DFT results

Task: estimate the r²SCAN result for a (01-12)-oriented surface of Ti<sub>4</sub>C<sub>3</sub>N (space group R-3m, No. 166) (top layer a half-occupied layer of CN, then 2 Ti).
Answer: outward relaxation of surface N atoms relative to the slab center -0.19 Å and outward relaxation of surface C atoms relative to the slab center -0.08 Å

Q: What does r²SCAN+rVV10 give for the (110) surface of chalcopyrite MgSnAs2 (space group I-42d) (ending in MgSnAs2 over MgSnAs2)?
A: The outward relaxation of surface Mg atoms relative to the slab center is -0.41 Å and the outward relaxation of surface Sn atoms relative to the slab center is -0.45 Å.

Q: What does r²SCAN+rVV10 give for a (001)-oriented surface of UCuCsSe<sub>3</sub> (space group Cmcm, No. 63) (top layer a half-occupied layer of CsCuSe, then Se)?
A: The outward relaxation of surface Cu atoms relative to the slab center is -0.39 Å, the outward relaxation of surface Cs atoms relative to the slab center is -0.28 Å and the outward relaxation of surface Se atoms relative to the slab center is 0.04 Å.

Q: What does r²SCAN give for a (011)-oriented surface of AlCaF<sub>5</sub> (space group P2<sub>1</sub>/c, No. 14) (top layer a half-occupied layer of F, then F)?
A: The outward relaxation of surface F atoms relative to the slab center is -0.59 Å.

Task: estimate the r²SCAN result for the (001) surface of YB2C2 (space group P4/mbm) (ending in half a plane of Y over B2C2).
Answer: outward relaxation of surface Y atoms relative to the slab center -0.15 Å

Task: estimate the r²SCAN result for a (110)-oriented surface of PdAg<sub>2</sub>F<sub>6</sub> (space group P4<sub>2</sub>/mnm, No. 136) (top layer F, then 2 F).
Answer: outward relaxation of surface F atoms relative to the slab center 0.00 Å

Task: estimate the r²SCAN result for a (110)-oriented surface of W<sub>5</sub>Ge<sub>3</sub> (space group I4/mcm, No. 140) (top layer a half-occupied layer of Ge, then W<sub>2</sub>Ge).
Answer: outward relaxation of surface Ge atoms relative to the slab center -0.06 Å

Task: estimate the r²SCAN result for a (110)-oriented surface of CuCo<sub>3</sub>N (space group Pm-3m, No. 221) (top layer a half-occupied layer of Co, then CoCuN).
Answer: outward relaxation of surface Co atoms relative to the slab center -0.15 Å

Task: estimate the r²SCAN result for a (110)-oriented surface of K<sub>2</sub>Be(SeO<sub>4</sub>)<sub>2</sub>·2H<sub>2</sub>O (space group P2<sub>1</sub>/c, No. 14) (top layer OH (out of O<sub>3</sub>H<sub>3</sub>), then H (out of SeH), O (out of O<sub>2</sub>H), OH (out of O<sub>2</sub>H), Se (out of SeH), O<sub>2</sub>H<sub>2</sub> (out of O<sub>3</sub>H<sub>3</sub>) and 2 O).
Answer: outward relaxation of surface H atoms relative to the slab center -0.79 Å and outward relaxation of surface O atoms relative to the slab center -0.06 Å

Q: What does r²SCAN give for a (110)-oriented surface of D03 WTa<sub>3</sub> (top layer WTa3, then WTa3)?
A: The outward relaxation of surface Ta atoms relative to the slab center is -0.06 Å and the outward relaxation of surface W atoms relative to the slab center is -0.17 Å.

Q: What does r²SCAN give for a (112)-oriented surface of Ga<sub>4</sub>NiLu (space group Cmcm, No. 63) (top layer Ga, then Ni)?
A: The outward relaxation of surface Ga atoms relative to the slab center is -0.08 Å.

Task: estimate the r²SCAN result for a (0001)-oriented surface of Cd<sub>2</sub>CaP<sub>2</sub> (space group P-3m1, No. 164) (top layer Cd, then P).
Answer: outward relaxation of surface Cd atoms relative to the slab center -0.21 Å

Task: estimate the r²SCAN result for a (110)-oriented surface of Pt<sub>2</sub>ZrMg (space group Fm-3m, No. 225) (top layer Pt2ZrMg, then Pt2ZrMg).
Answer: outward relaxation of surface Mg atoms relative to the slab center 0.14 Å, outward relaxation of surface Zr atoms relative to the slab center -0.09 Å and outward relaxation of surface Pt atoms relative to the slab center -0.19 Å

Q: What does r²SCAN give for a (301)-oriented surface of IrNi<sub>8</sub> (space group I4/mmm, No. 139) (top layer IrNi8, then IrNi8)?
A: The outward relaxation of surface Ni atoms relative to the slab center is -0.04 Å and the outward relaxation of surface Ir atoms relative to the slab center is -0.02 Å.

Task: estimate the r²SCAN result for a (110)-oriented surface of MnV<sub>8</sub> (space group I4/mmm, No. 139) (top layer 3 V, then V<sub>2</sub>Mn).
Answer: outward relaxation of surface V atoms relative to the slab center -0.04 Å

Q: What does r²SCAN give for a (101)-oriented surface of Sn<sub>2</sub>Ag<sub>2</sub>Sr (space group I4/mmm, No. 139) (top layer a half-occupied layer of Sr, then Ag)?
A: The outward relaxation of surface Sr atoms relative to the slab center is -0.49 Å.

Q: What does r²SCAN+rVV10 give for a (21-2)-oriented surface of sylvanite (AuAgTe<sub>4</sub>) (top layer Te, then Te and Ag<sub>2</sub>Au<sub>2</sub>Te<sub>4</sub>)?
A: The outward relaxation of surface Te atoms relative to the slab center is -0.61 Å.

Task: estimate the r²SCAN result for a (001)-oriented surface of UBaO<sub>4</sub> (space group Pbcm, No. 57) (top layer a half-occupied layer of BaO, then O).
Answer: outward relaxation of surface Ba atoms relative to the slab center -0.31 Å and outward relaxation of surface O atoms relative to the slab center -0.18 Å

Task: estimate the r²SCAN+rVV10 result for a (001)-oriented surface of InCuTeS (space group I2<sub>1</sub>2<sub>1</sub>2<sub>1</sub>, No. 24) (top layer a half-occupied layer of Te, then In).
Answer: outward relaxation of surface Te atoms relative to the slab center -0.06 Å

Task: estimate the r²SCAN+U+rVV10 result for the (10-1) surface of MnSO3·3H2O (space group P21/c) (ending in H (out of OH) over OH, OH, S, O (out of OH), H, O, Mn, OH2, O, O, OH2, Mn, O, H, OH, S, OH, OH, OH, OH, S, OH and H).
Answer: outward relaxation of surface H atoms relative to the slab center -1.61 Å

Task: estimate the r²SCAN result for a (01-12)-oriented surface of PtNi (space group R-3m, No. 166) (top layer PtNi, then PtNi).
Answer: outward relaxation of surface Pt atoms relative to the slab center -0.01 Å and outward relaxation of surface Ni atoms relative to the slab center -0.04 Å

Task: estimate the r²SCAN result for a (001)-oriented surface of AlPtEr (space group Pnma, No. 62) (top layer Er, then Pt).
Answer: outward relaxation of surface Er atoms relative to the slab center -0.08 Å

Task: estimate the r²SCAN result for a (001)-oriented surface of Nd<sub>2</sub>Li<sub>2</sub>Ge<sub>3</sub> (space group Cmcm, No. 63) (top layer LiGe, then Nd<sub>2</sub>Ge).
Answer: outward relaxation of surface Ge atoms relative to the slab center -0.01 Å and outward relaxation of surface Li atoms relative to the slab center 0.22 Å

Q: What does r²SCAN give for the (0001) surface of ilmenite-type ZnGeO3 (space group R-3) (ending in Zn over 3 O)?
A: The outward relaxation of surface Zn atoms relative to the slab center is -0.48 Å.

Q: What does r²SCAN give for the (010) surface of BiMgO3 (space group P21/c) (ending in O over 2 O)?
A: The outward relaxation of surface O atoms relative to the slab center is -0.52 Å.

Q: What does r²SCAN give for a (110)-oriented surface of ordered inverse spinel SnMg<sub>2</sub>O<sub>4</sub> (space group P4<sub>1</sub>22, No. 91) (top layer a half-occupied layer of Mg, then MgO<sub>2</sub>)?
A: The outward relaxation of surface Mg atoms relative to the slab center is -0.90 Å.

Task: estimate the r²SCAN result for a (10-1)-oriented surface of Bi<sub>2</sub>Mn<sub>2</sub>Ca (space group P2<sub>1</sub>/m, No. 11) (top layer Bi, then Mn).
Answer: outward relaxation of surface Bi atoms relative to the slab center 0.07 Å

Q: What does r²SCAN give for a (10-1)-oriented surface of M'-type TaLuO<sub>4</sub> (top layer O, then LuTaO<sub>2</sub>)?
A: The outward relaxation of surface O atoms relative to the slab center is 0.23 Å.

Q: What does r²SCAN+rVV10 give for the (001) surface of Pb6O4(BO3)(NO3) (space group Pmmn) (ending in 2 O over N)?
A: The outward relaxation of surface O atoms relative to the slab center is -0.30 Å.

Q: What does r²SCAN give for a (20-1)-oriented surface of HfCu<sub>2</sub>Te<sub>3</sub> (space group C2/m, No. 12) (top layer Te, then Te and Hf)?
A: The outward relaxation of surface Te atoms relative to the slab center is 0.02 Å.

Q: What does r²SCAN+U give for the (010) surface of beta-BiFeO3 (space group Pnma) (ending in half a plane of BiO over O)?
A: The outward relaxation of surface Bi atoms relative to the slab center is 0.20 Å and the outward relaxation of surface O atoms relative to the slab center is -0.54 Å.

Task: estimate the r²SCAN result for the (001) surface of CaMg3SiN4 (space group I41/a) (ending in Ca over N).
Answer: outward relaxation of surface Ca atoms relative to the slab center -0.26 Å